Simulation summary

crystal & system & method & remark & equilibrium charge state with E$_F$ = E$_{VBM}$ of Si$_{0.5}$Ge$_{0.5}$ [e] & stable charge state at the CBM of Si$_{0.5}$Ge$_{0.5}$ [e] \\
\hline
H interstitial near the interface of SiO$_2$ and Si$_{0.5}$Ge$_{0.5}$(001) strained to Si & z = 1.1 Å into a-SiO$_2$ (z = 0 at interface 2), nearest bonded atoms 1 O at q = +1 and 1 Si at q = -1 & HISS & one site in one model; shallow levels aren't counted; its rebonding leaves an atom further out short of a bond & 1 & -1 \\